Simulation summary

| Crystal | Symmetry | System | Functional | Result |
|---|---|---|---|---|
| PPd₆Sb₂ | P31m | neutral Pd vacancy defect (12-fold site), supercell of 27 atoms | OFR2 | DOS near E_F (about ±0.4 eV) 0.533 states/eV per atom |
| Ag₂MgPt₅(100) surface | I4/mmm | 9.8 Å thick layer | r2SCAN+SOC | computed E_g 0.00 eV |